DFT results

monoclinic Cr2Pd4Au3 (#12); r2SCAN meta-GGA; sizes of spin moments (with spin-orbit coupling, Cr): 3.56 μB